{"formula": "BaLa₂Ni₉", "sg": "R3̄m, #166", "xc": "DFT-r2SCAN", "G [GPa]": 36.3, "Young modulus [GPa]": 98.2, "lateral contraction ratio ν": 0.35, "calculated density [g/cc]": 8.49, "K [GPa]": 112, "universal elastic anisotropy (AU)": 0.48}
{"formula": "CuNiO2", "sg": "P63/mmc", "xc": "r²SCAN+U", "magnetic moment [μB/atom]": 0.2}
{"formula": "TiCu2Zn4", "sg": "Cmmm", "xc": "DFT-r2SCAN", "mean Bader effective charge QB of Ti [e]": 1.25, "mean Bader effective charge QB of Cu [e]": -0.54, "mean Bader effective charge QB of Zn [e]": -0.04}
{"formula": "Ca₃Ag₃Sb₂As", "sg": "P6̄2m, #189", "xc": "DFT-HSE06", "calculated bandgap [eV]": 0.0}